DFT results

DFT-HSE06 run on amorphous InGaZnO4 with a low mass density of 5.24 g cm⁻³, O vacancy holding one H (charge 0; as H on metal; the missing O was bonded to 1 In, 1 Ga and 1 Zn; nearest metals Ga at 1.7 Å, Zn at 1.9 Å, Zn at 2.9 Å, In at 3.1 Å and In at 3.6 Å) (remark: not checked against measurements; a learned potential made the glass; it may ionize in a larger cell) finished: energy relative to the mean of the two neighbouring charge states (positive if this form is never stable) = 0.00 eV